DFT results

At the DFT (r2SCAN) level, VP (vanadium phosphide) (space group I4_1md, #109) shows a B_0 of 186 GPa.
According to DFT (r2SCAN), CrBiS2 (space group R-3m, #166) has a lattice parameter a of 3.519 angstrom, a lattice constant c of 24.51 angstrom, a mass density of 6.163 g cm⁻³ and a mean nearest-neighbor separation of 2.502 angstrom.
According to rev-vdW-DF2, CISb (space group Pmmn, #59) has an atomic volume of 36.7 Å3/atom.
According to DD-r²SCANH, SnCl3Br (space group Pmn2_1, #31) (at a pressure of 2 GPa) has a theoretical energy gap of 5.56 eV.
Experimentally, unstrained NbO2 (I41/a) has a band gap of 0.88 eV. According to DSH, alpha-niobium dioxide (space group I4_1/a, #88) ((001) biaxial strain, ε = -0.5%) has a theoretical energy gap of 1.58 eV.
At the DFT (LDA) level, CdInSbTe (space group R3m) shows a c44 of 16.58 GPa, a Hill-averaged Poisson ratio of 0.331, an isotropic aggregate V_P of 3.535 km s⁻¹, an aggregate shear-wave velocity V_S of 1.778 km s⁻¹ and a Debye temperature from elastic constants of 184.6 K.
At the GAM level, PbCoS2 (space group P4/nmm, #129) ((110)-layered antiferromagnetic order) (remark: doubtful) shows a largest single-site spin moment (m_max) of 1.205 μ_B.
At the DFT (PBEsol) level, CaAs (space group P-62m) (+1% uniaxial strain along [0001], other dimensions held) shows an average DOS within approximately ±0.4 eV of the Fermi level of 0.154 states/eV per atom, an elastic strain energy of 0.775 meV/atom and a uniaxial stress σ (positive in tension) of 0.963 GPa.